Simulation summary

r²SCAN+SOC gives Zr<sub>3</sub>Ti<sub>4</sub>N<sub>7</sub> (space group #12) (+1.6% [001] uniaxial strain) a near-Fermi-level density of states (DOS, window half-width ≈ 0.4 eV) of 0.399 states/eV per atom.

GLLB-SC predicts that KInTe<sub>2</sub> (space group #140) ((110) in-plane biaxial strain of +4.5%) has an effective mass of electrons of 0.39 m₀.